Computed values

Task: estimate the r2SCAN+rVV10 result for Tl₂RbF₃ [C2/c].
Answer: formation energy -2.15 eV per atom

As measured, GdCo3 (R-3m) has a saturation moment per atom of 0.55 μB.
Task: estimate the r²SCAN result for GdCo3 [R-3m].
Answer: largest atomic moment 7.39 μB, magnetisation 0.62 T, size of the spin polarisation at Fermi level 56 % and lead of parallel spins over the best other order -92 meV per magnetic atom

In the lab, Pr2O3 (P-3m1) shows a density of 7.07 g/cm³ (hexagonal).
Task: estimate the r²SCAN result for hexagonal Pr₂O₃.
Answer: density 6.88 g/cm³ and energy above competing phases -446 meV/atom

In the lab, KCl (Fm-3m) shows a density of 1.984 g/cm³ (single crystal, 293 K) and a cohesive energy of 3.2 eV per atom.
Task: estimate the r2SCAN+rVV10 result for rock-salt KCl.
Answer: density 2.04 g/cm³, energy above competing phases -344 meV/atom and cohesive energy 3.41 eV/atom

Q: What does r²SCAN give for Ac8(AsO3)7(AsO4) [P1]?
A: The net magnetic moment is 0.00 μB per atom.

Q: What does VASP (PBEsol) give for MoTe₂ with 10^19.8 zirconium dopant atoms per cubic centimetre, synthesized at 800 °C with the anion share set to 0.76?
A: The log10 of the holes per cm³ is 19.65, the acceptor level is 0.103 eV, the log10 of the solubility per cm³ is 18.79 and the supersaturation is 0.285 eV.

Task: estimate the HSE result for ThTeO₄ [P2₁/c].
Answer: calculated band gap 4.84 eV

Q: What does r2SCAN+rVV10 give for TlInO2Cl2 [P21/m]?
A: The calculated least direct gap is 2.09 eV.

Task: estimate the r2SCAN+rVV10, averaged at 300 K result for GaLiGeO₄ [P4₁22].
Answer: mean hole mass 4.79 mₑ

Q: What does r²SCAN give for the (001) surface of Bi-containing Si at +1.5% strain and a relative Br chemical potential of −0.4 eV?
A: The surface energy is 0.711 J/m², the clearing potential is -1.10 eV, the distance to a phase boundary is 0.68 eV and the segregation energy is -2.05 eV.

Q: What does VASP (PBEsol) give for the 4H polytype of SiC containing 10^18.3 Al dopant atoms/cm³ after growth at 1900 °C in a 10^−1 bar hydrogen ambient with anion share 1 (remark: hydrogen from H2 or its compound with the anion, whichever gives it the lower chemical potential)?
A: The log10 of the holes per cm³ is 17.67, the acceptor level is 0.160 eV, the log10 of the compensating charge per cm³ is 13.97 and the supersaturation is -1.39 eV.

Q: What does VASP (PBEsol) give for a crystal of GaAs with zinc doping of 10^20.2 per cm³, thermally annealed at 500 °C following 700 °C growth at anion share 0.2 under hydrogen at 10^−2 bar?
A: The log10 of the holes per cm³ is 20.20, the acceptor level is 0.0212 eV, the log10 of the compensating charge per cm³ is 15.39 and the supersaturation is 0.00871 eV.

Task: estimate the r²SCAN result for RhCu2Be2 [Cmmm].
Answer: volume 10.4 Å³ per atom

Task: estimate the r²SCAN result for ThCr2Si2-type BaRu2As2 [I4/mmm] (no spin).
Answer: volume 21.5 Å³ per atom

Q: What does r²SCAN give for NiMg₂Si [P6₃/mmc]?
A: The volume is 16.1 Å³ per atom.

Q: What does VASP (PBEsol) give for a solid solution of 15 mol% MoS₂ in WS₂, Nb-doped at a level of 10^20.7 cm⁻³, after growth at 1100 °C with anion share 0.65?
A: The log10 of the holes per cm³ is 20.70, the acceptor level is 0.108 eV and the supersaturation is -0.119 eV.